formula  system  functional  remark  binding energy (positive if bound) relative to interstitial H 7.3 Å into the bixbyite In2O3 (Fermi level at the VBM of bixbyite In2O3) [eV]  binding energy (positive if bound) relative to interstitial H 7.3 Å into the bixbyite In2O3 (Fermi level at mid-gap of bixbyite In2O3) [eV]  binding energy (positive if bound) relative to interstitial H 7.3 Å into the bixbyite In2O3 (Fermi level at the CBM of bixbyite In2O3) [eV]
W on In's site with added H near the interface of amorphous Al2O3 on bixbyite In2O3(001)  0.9 Å into the bixbyite In2O3 from interface 1  r2SCAN meta-GGA  one site in one model; the passivant doesn't stay bonded at the defect; its depth differs with its charge; not checked against measurements  0.09  0.09  0.09